Computed values

K2CdCl2Br2 (space group I4/mmm); PET-OMat-S (machine-learned potential); K0: 18 GPa